{"compound": "amorphous In-Zn oxide (In:Zn = 1:5)", "system": "In atom (bonded to 5 O; 3.12 Å from the defect) at interstitial H (charge +1; as a hydroxyl; nearest metals Zn at 2.4 Å, Zn at 2.5 Å, Zn at 2.6 Å, Zn at 2.6 Å and Zn at 2.7 Å)", "method": "LAK on r²SCAN geometries", "remark": "such values missed their lab check, which had only other elements; a learned potential made the glass; includes a lasting rearrangement of the glass", "quadrupole coupling C_Q of ¹¹⁵In [MHz]": -109}